Simulation summary

crystal & functional & shortest adatom–Ti bond length at the saddle point of the hop with the lowest activation energy [Å] & hTS of the easiest hop (zero at the clean surface's outermost atom) [Å] & magnitude of the Hirshfeld atomic spin population N↑ − N↓ of the adatom at the easiest hop's saddle point [μB] \\
\hline
one Pt adatom on strained Ti(0001) (εxx = εyy = +1.5%) & PBEsol & 2.43 & 1.76 & 0.00 \\